{"compound": "trigonal BiGe2ScSe5", "space_group": "P3m1", "method": "rVV10", "formation energy [eV per atom]": -0.6}
{"compound": "orthorhombic CuLaPt2Zn2", "space_group": "Cccm", "method": "PBEsol", "formation energy [eV per atom]": -0.6}
{"compound": "rhombohedral Hg2Mg3Se5", "space_group": "R3m", "method": "LDA", "formation energy [eV per atom]": -0.8}
{"compound": "monoclinic Ag4Sn", "space_group": "C2/m", "method": "PET-MAD-S 1.6 (machine-learned potential)", "remark": "doubtful", "formation energy [eV per atom]": 0.0}
{"compound": "Ti2Ru3AgAl2", "space_group": "I-4m2", "method": "PET-MAD-S 1.6 (machine-learned potential)", "formation energy [eV per atom]": -0.6}
{"compound": "monoclinic AgAu3Cu2", "space_group": "C2/m", "method": "MS1", "remark": "doubtful: it includes the strain energy of another functional's geometry", "formation energy [eV per atom]": -0.1}
{"compound": "rhombohedral BiCsNa2", "space_group": "R-3m", "method": "HSE06", "formation energy [eV per atom]": -0.4}
{"compound": "ScAl2GaN4", "space_group": "Pmm2", "method": "r²SCAN+D3(BJ)", "remark": "doubtful: it includes the strain energy of another functional's geometry", "formation energy [eV per atom]": -1.4}
{"compound": "hexagonal C3Si2Ta", "space_group": "P6_3mc", "method": "optB88-vdW", "formation energy [eV per atom]": -0.1}
{"compound": "Ta2VN3", "space_group": "Cm", "method": "r2SCAN", "formation energy [eV per atom]": -1.3}
{"compound": "tetragonal Ba2OTe", "space_group": "P4/nmm", "method": "r2SCAN", "formation energy [eV per atom]": -2.5}
{"compound": "HfFeNiSi2", "space_group": "I-4m2", "method": "HSE06", "formation energy [eV per atom]": -0.5}